| Crystal | Symmetry | Functional | Remark | ΔH_mix relative to MnSeF (P3m1) and FeSeF (P3m1) [meV atom⁻¹] |
|---|---|---|---|---|
| Mn₃FeSe₄F₄ | P3m1, No. 156 | r2SCAN+rVV10 | doubtful: it includes the strain energy of another functional's geometry | 10.6 |
| MnFe3Se4F4 | P3m1 | rev-vdW-DF2 | doubtful: the cell and its end members may not have kept one structure | 10.71 |